DFT-r2SCAN predicts that MgO has a r2SCAN electronic dielectric constant of 3.00. In experiments on MgO (Fm-3m), the electronic permittivity is 2.95 (NaCl type, infrared reflectivity oscillator fit).
r²SCAN+rVV10 gives Tl2HgSnS4 (I-42m) a magnetic moment per atom of 0.00 Bohr magnetons per atom.
phonons alone in r²SCAN, at 300 K gives Th4GeAs3 (Pm-3m) an electron MFP at 300 K from r²SCAN of 8.8 nm.
DFT-HSE06 gives Sn3NBr3 (P-6) a calculated band gap of 2.92 eV.
DFT-r2SCAN gives CrB-type NiB a phonon-limited resistivity at 300 K along the most conductive direction (r2SCAN) of 8.35 μΩ·cm, a resistivity ratio of the least conductive to the most conductive direction at the r2SCAN level of 1.44, a phonon contribution to the resistivity at 77 K (Ziman formula, r2SCAN meta-GGA) of 0.84 μΩ·cm, a phonon-limited temperature coefficient of resistivity α (r2SCAN, 300 K) of 0.44 % per K, a Drude scattering time τ at 300 K of 19.3 fs and a r2SCAN plasma frequency of 5.11 eV.
DFT-PBEsol predicts that BaCaAs (I4/mmm) has a magnetic moment per atom of 0.00 Bohr magnetons per atom.
DFT-PBEsol predicts that ScGa2O3(BO3) (P21/m) has a V/N of 11.0 Å³ per atom.
G0W0 with the Bethe-Salpeter equation (from r²SCAN) predicts that Ba2AgF7 (P-1) has a calculated G0W0+BSE optical gap of 1.93 eV, a lowest zero-momentum exciton energy E_X (G0W0/BSE) of 1.95 eV and a lowest singlet exciton binding energy based on G0W0 quasiparticle energies of 1.86 eV.
a learned potential, which relaxed it where DFT didn't predicts that LiTiRuSn (F-43m) has a volume V from ML-potential-only geometry optimization of 15.30 Å³ per atom, a formation energy from geometry optimization with a machine learning interatomic potential alone of -0.452 eV atom⁻¹ and a ML-potential energy above competing phases at the potential's own optimised structure of 120 meV/atom.
DFT-r2SCAN gives CaAlSiN3 (Cc) an electronic contribution to the dielectric constant of 4.40, a lowest zone-center optical phonon frequency of 184 1/cm, a highest zone-centre vibrational frequency including the LO shift of 1027 1/cm and a mean wavenumber of the polar vibrational modes of 319 1/cm.
DFT-r2SCAN predicts that K4P3H7 (R3) has a static ε_r of 6.2.
r²SCAN+rVV10 gives Nb3V4Pd (Im-3m) a largest atomic magnetic moment of 0.85 μ_B, a μ_0M_s of 0.00 T, an absolute DOS spin polarization at E_F of 0.0 % and a ferromagnetic stabilization energy relative to the lowest competing magnetic order of -30 meV per magnetic atom.
DFT-HSE06 predicts that PdPS (P21/c) has a calculated band gap of 1.05 eV. In the lab, PdPS (Pbcn) shows a band gap of 1.4 eV (single crystal, 300 to 450 K, thermal gap, twice the activation energy, resistivity vs temperature).
DFT-r2SCAN predicts that LiBa2NF2 (Immm) has a ⁷Li nuclear quadrupole resonance frequency of 0.334 MHz and a C_Q(⁷Li) of 0.668 MHz.
DFT-HSE06 gives ZnGaGeP3 (Cm) a magnetic moment per atom of 0.00 Bohr magnetons per atom.
a learned potential, harmonic, on a structure that the potential relaxed and DFT didn't gives NaBaTeF (P4/nmm) (element: Na) a wavenumber of the lowest-lying q = 0 optical phonon computed with an ML potential (negative for an unstable mode) of 66 1/cm, a highest Γ-point phonon frequency without LO-TO splitting (machine-learning potential) of 273 1/cm, a lowest vibrational wavenumber among modes that double the unit cell (machine-learned force field, negative when imaginary) of 32 1/cm, an imaginary soft-mode frequency from an ML potential (most negative value, 0 if none) of 0 1/cm, a highest phonon wavenumber calculated with a machine-learning force field of 312 1/cm and a mean phonon frequency ⟨ω⟩ (MLIP) of 141 1/cm.
r²SCAN+rVV10 predicts that KLiO2 (P63/mmc) has a V/N of 12.5 Å³ per atom.
DFT-HSE06 gives Ag4SeS (Amm2) a ΔH_f of -0.16 eV atom⁻¹.
derived from G₀W₀@r²SCAN gives rutile (TiO2) a calculated E_g (G0W0) of 3.38 eV. When TiO2 (P42/mnm) is measured, the band gap is 3.0 eV (rutile).
DFT-r2SCAN gives ThTl2 (Imma) a ΔH_f of -0.13 eV atom⁻¹.
r²SCAN+rVV10 gives SrLaIn2As3 (P21/m) a magnetic moment per atom of 0.00 Bohr magnetons per atom.
DFT-PBEsol gives W2BeB3 (Pmm2) (wavelength: 633, thickness: 10) a C* (CIE L*C*h) of 13, an integrated solar absorptance A_sol of an optically flat surface of 29 %, a visible light transmission (VLT) at 10 nm film thickness of 21 %, a bandwidth of hyperbolic dispersion of 0.00 eV and a variation of reflectance R with polarisation at 633 nm of 2 points.
DFT-HSE06 predicts that ZnGeO3 ilmenite has a calculated direct band gap of 4.33 eV.
DFT-r2SCAN predicts that Ru2Al2Si (I4/mmm) has a V/N of 13.1 Å³ per atom.
DFT-HSE06 gives clinobarylite (BaBe2Si2O7) a calculated band gap of 7.64 eV.
r²SCAN+rVV10 predicts that GeIBr (F-43m) has a V/N of 33.0 Å³ per atom.
DFT-HSE06 predicts that SnGeF4 (P21) has a calculated direct band gap of 4.68 eV.
DFT-PBEsol gives SrLa3Cd2 (P4/mmm) a calculated density of 6.41 g/cm^3 and a density of states at the Fermi energy of 1.11 per eV per atom.
Boltzmann equation in PET-MAD, on a structure that the potential relaxed and DFT didn't predicts that dolomite (CaMg(CO3)2) (temperature: 300) has a relative coherence contribution to the lattice thermal conductivity at 300 K (BTE, machine-learned potential) of 6 %, a relative contribution of four-phonon processes to the scattering of heat-carrying modes at 300 K, from the Boltzmann transport equation with a machine-learned potential of 14 % and a MFP below which phonons contribute 50% of κ_lat at 300 K (ML potential, BTE) of 16.7 nm.
DFT-r2SCAN gives LiB3 (P4/mbm) a ΔH_f of -0.28 eV atom⁻¹.
r²SCAN+rVV10 gives NaAlSiSe4 (I222) a calculated band gap of 2.53 eV.
r²SCAN+rVV10 gives KLiBe2F6 (P1) a calculated density of 2.43 g/cm^3, an energy relative to competing phases of 19 meV/atom and a cohesive energy (E_coh) of 4.96 eV atom⁻¹.